First-principles data

crystal & functional & remark & result \\
\hline
AlN/Al0.4375Ga0.5625N on AlN(0001) & HSE06 + SOC & this method failed a lab check: barrier for holes & ΔE_v (AlN relative to Al0.4375Ga0.5625N) -0.477 eV \\
In0.0625Al0.9375As/Zn0.5Mg0.5S0.875Se0.125 interface, strained to GaAs (110) & HSE06 + SOC & - & ΔE_v (In0.0625Al0.9375As relative to Zn0.5Mg0.5S0.875Se0.125) 1.54 eV; calculated bandgap of In0.0625Al0.9375As 1.90 eV; calculated bandgap of Zn0.5Mg0.5S0.875Se0.125 3.45 eV \\
Hg0.4375Cd0.125Mg0.4375S/Si0.09375Ge0.90625 interface, strained to Ge (110) & HSE06 + SOC & - & ΔE_v (Hg0.4375Cd0.125Mg0.4375S relative to Si0.09375Ge0.90625) -1.60 eV; calculated bandgap of Hg0.4375Cd0.125Mg0.4375S 2.00 eV; calculated bandgap of Si0.09375Ge0.90625 0.749 eV \\
In0.3125Ga0.6875As0.3125Sb0.6875/Al0.0625Ga0.9375Sb interface, strained to InAs (001) & HSE06 + SOC & - & ΔE_v (In0.3125Ga0.6875As0.3125Sb0.6875 relative to Al0.0625Ga0.9375Sb) -0.0888 eV; calculated bandgap of Al0.0625Ga0.9375Sb 0.652 eV \\